Computed values

| formula | space group | functional | remark | highest phonon wavenumber at q = 0 (without LO–TO splitting) [cm⁻¹] |
|---|---|---|---|---|
| RhIrMnHf | F$\bar{4}$3m, no. 216 | PBEsol | without LO-TO splitting | 207 |
| Bi$_4$Pt$_2$Rh | C2/m, no. 12 | PBEsol | without LO-TO splitting | 177 |
| InIr$_2$O$_6$ | P$\bar{3}$1m, no. 162 | SevenNet-l3i5 (machine-learned potential) | without LO-TO splitting | 620 |
| Rh$_3$BSn | I4/mcm, no. 140 | PET-OMAD-S (machine-learned potential) | without LO-TO splitting | 644 |
| SnZrS$_4$ | C2/c, no. 15 | LDA | without LO-TO splitting | 335 |
| Ni$_2$Co$_2$Fe$_3$ | R3m, no. 160 | MEAM (force field) | without LO-TO splitting | 294 |
| V7Co6 | R-3m | MACE-MPA-0 (machine-learned potential) | without LO-TO splitting | 298 |
| Pd$_3$IrAs$_8$ | R$\bar{3}$, no. 148 | PET-MAD-S 1.6 (machine-learned potential) | without LO-TO splitting | 272 |
| TaWMo3 | Cm | EAM (force field) | without LO-TO splitting | 255 |
| BiCuO$_3$ | P2$_1$/c, no. 14 | PBEsol | without LO-TO splitting | 627 |
| RuTaSi | Pnma, no. 62 | PET-MAD-S 1.6 (machine-learned potential) | without LO-TO splitting | 378 |
| Al$_4$Mn$_5$Ta | P4/mmm, no. 123 | r²SCAN | doubtful; without LO-TO splitting | 304 |